Calculated properties

BiAsO4 [I41/a], (001) surface, 5.9 Å film by HSE06@PBE → ionization potential 8.29 eV
Hf1 O2(001) surface [Pbca, #61], t_film = 15.3 Å by LDA → ionization potential 7.59 eV
InGaN2, (11-20) film, about 8 Å thick (on the ordered crystal's own axes) by PBE → ionization potential 5.30 eV
zinc-blende SiGe(110) surface [F-43m, #216], H-passivated thin film, t = 9.9 Å by r²SCAN → ionization potential 4.70 eV
Al4 N3 P1, freestanding sheet by PBEsol → ionization potential 4.93 eV
K3 P1(0001) surface [P6_3/mmc, #194], t_film = 15.2 Å by PBE → ionization potential 2.10 eV
CuPt-ordered InAlP2(11-20) surface, t_film = 4.0 Å by PBE0@PBE → ionization potential 6.53 eV
Be1 O2 Zn1(11-20) surface [P3m1, #156], t_film = 5.9 Å by PBE → ionization potential 6.14 eV
Ge1 Si3(100) surface [C2/m, #12], H-passivated thin film, t = 19.0 Å by PBEsol → ionization potential 4.58 eV
Mo1 S6 W2 [Cm, #8], freestanding sheet, 1 ML by HSE06@PBE → ionization potential 5.96 eV
Mg2 O3 Zn1(001) surface [C2/m, #12], t_film = 11.3 Å by vdW-DF-C09 → ionization potential 5.56 eV
Ga1 In1 Te5(100) surface [I-4, #82], t_film = 7.9 Å by PBEsol → ionization potential 5.31 eV